Simulation summary

Within r²SCAN, the (100) LaIrRhAs₂ surface in #129 (8.6 Å slab) is found to have an average nearest-neighbour interatomic distance of 2.552 Å, a vertical distance between the film's topmost and bottommost nuclei of 7.069 Å and a minimum interatomic distance of 2.399 Å.